Computed values

[SOGGA] Co3Al (Fm-3m, #225), iridium replacing cobalt (next to 4 Al and 4 Co), 1 in 24: density of states within about 0.4 eV of the Fermi level = 1.195 states/eV per atom, spin polarisation near the Fermi level = -65.24 %, net spin moment of the cell = 32.18 μB, largest spin moment on one atom = 1.734 μB
[r²SCAN] VZn7 (Fm-3m, #225), neutral zinc monovacancy (next to 12 Zn), 32-atom cell: density of states within about 0.4 eV of the Fermi level = 0.390 states/eV per atom, spin polarisation near the Fermi level = -14.01 %
[r²SCAN] CaAuPb2 (P4/nmm): density of states within about 0.4 eV of the Fermi level = 0.445 states/eV per atom
[r²SCAN] WTi2Si2C5 (R3m), neutral Si vacancy (site 1 of 2), 40-atom cell (remark: doubtful: the average over energy may be far from the value at the Fermi level itself, and can even change the other way): density of states within about 0.4 eV of the Fermi level = 0.230 states/eV per atom
[LDA] AgCu3 (P4/mmm, #123), neutral silver monovacancy, 32-atom cell: density of states within about 0.4 eV of the Fermi level = 0.290 states/eV per atom
[LDA] YAu3 (Pmmn, #59), gallium replacing gold (site 1 of 2), 1 in 24: density of states within about 0.4 eV of the Fermi level = 0.362 states/eV per atom
[r²SCAN+SOC] ZrWGe (Pnma, #62): density of states within about 0.4 eV of the Fermi level = 0.377 states/eV per atom
[vdW-DF-cx] CaPd2Sn (P6_3/mmc, #194): density of states within about 0.4 eV of the Fermi level = 0.507 states/eV per atom
[GGA-PBEsol] AlMoCN (P3m1, #156), neutral antisite molybdenum on the aluminum sublattice, 36-atom cell: density of states within about 0.4 eV of the Fermi level = 0.439 states/eV per atom
[LDA] Ba3Sr3Ir3AlGa2 (Cm, #8): density of states within about 0.4 eV of the Fermi level = 0.770 states/eV per atom
[HSE06] Ta2AlC MAX phase, iron replacing aluminum, 1 in 8: density of states within about 0.4 eV of the Fermi level = 0.267 states/eV per atom, spin polarisation near the Fermi level = -1.57 %, largest spin moment on one atom = 3.368 μB
[HSE06] Ta2Pd9Au (P4/mmm, #123), neutral antisite palladium on the tantalum sublattice, 24-atom cell: density of states within about 0.4 eV of the Fermi level = 0.378 states/eV per atom
[GGA-PBEsol] SrMgPd5P2 (P4/mmm, #123): density of states within about 0.4 eV of the Fermi level = 0.339 states/eV per atom
[GGA-PBEsol] La4Pd2Sn5 (C2/m, #12): density of states within about 0.4 eV of the Fermi level = 0.532 states/eV per atom
[OFR2] D022 NbAl3: density of states within about 0.4 eV of the Fermi level = 0.167 states/eV per atom
[HSEsol] A15 Nb3Te, selenium replacing tellurium, 25% Se: density of states within about 0.4 eV of the Fermi level = 0.441 states/eV per atom
[r²SCAN] VW2Fe4Ga (Pmmm) (remark: doubtful): density of states within about 0.4 eV of the Fermi level = 0.895 states/eV per atom, spin polarisation near the Fermi level = 12.19 %, shear modulus (Hill average) = 65.21 GPa, Young's modulus (Hill average) = 169.0 GPa, largest spin moment on one atom = 2.465 μB, energy of mixing from V3Fe4Ga and W3Fe4Ga in the Pmmm structure = 33.36 meV/atom
[mBEEF] Pd12AlCd3 (Im-3m, #229): density of states within about 0.4 eV of the Fermi level = 0.820 states/eV per atom, energy of mixing from Pd3Cd and Pd3Al in the Pm-3m structure = 7.716 meV/atom
[GGA-PBEsol] MgLa2Sn8 (P4/mmm, #123): density of states within about 0.4 eV of the Fermi level = 0.539 states/eV per atom
[r²SCAN] CaMnFeGe2 (I-4m2), neutral Ge-on-Fe antisite, 25-atom cell: density of states within about 0.4 eV of the Fermi level = 0.537 states/eV per atom, spin polarisation near the Fermi level = -16.93 %, net spin moment of the cell = 26.7 μB, largest spin moment on one atom = 3.591 μB
[LDA] ZrNbSi2As2 (P4mm, #99), neutral native silicon interstitial, 24-atom cell: density of states within about 0.4 eV of the Fermi level = 0.331 states/eV per atom
[WC] Sr2Zn3Ga4Si (P-4m2): density of states within about 0.4 eV of the Fermi level = 0.325 states/eV per atom
[r²SCAN+D3(BJ)] Pt8Te3Se5 (Cm): density of states within about 0.4 eV of the Fermi level = 0.444 states/eV per atom, energy of mixing from PtTe and PtSe in the R-3m structure = -1.693 meV/atom
[HISS] Hf3TaRu4 (P4/mmm, #123): density of states within about 0.4 eV of the Fermi level = 0.317 states/eV per atom
[r²SCAN+D3(BJ)] SnPt3SSe7 (P3m1), neutral Se vacancy (site 5 of 7), 48-atom cell: density of states within about 0.4 eV of the Fermi level = 0.194 states/eV per atom
[WC] NbWMo2Si8 (I4/mmm, #139): density of states within about 0.4 eV of the Fermi level = 0.236 states/eV per atom
[rMS-RPBEl] NpS (Fm-3m), neutral S interstitial, 32-atom cell: density of states within about 0.4 eV of the Fermi level = 2.701 states/eV per atom, spin polarisation near the Fermi level = 82.40 %, net spin moment of the cell = 66.21 μB, largest spin moment on one atom = 3.868 μB
[optPBE-vdW] C15 LaRh2 (Fd-3m, #227), silver replacing rhodium, 1 in 16 (remark: doubtful: the average over energy may be far from the value at the Fermi level itself, and can even change the other way): density of states within about 0.4 eV of the Fermi level = 0.623 states/eV per atom
[HSE06] La5Co2Ge (Fmmm, #69), neutral germanium monovacancy, 32-atom cell: density of states within about 0.4 eV of the Fermi level = 0.740 states/eV per atom
[GGA-PBEsol] cubic Mn7CdO12, neutral manganese monovacancy (6-fold site), 40-atom cell: density of states within about 0.4 eV of the Fermi level = 0.218 states/eV per atom, spin polarisation near the Fermi level = 45.97 %, net spin moment of the cell = 46.99 μB, largest spin moment on one atom = 3.288 μB
[HSE06] NbPd4 (I4/m, #87), neutral palladium monovacancy, 40-atom cell: density of states within about 0.4 eV of the Fermi level = 0.520 states/eV per atom
[HISS] SrIr5Zn7 (C2, #5), magnesium replacing zinc (next to 4 Ir and 6 Zn), 1 in 14: density of states within about 0.4 eV of the Fermi level = 0.332 states/eV per atom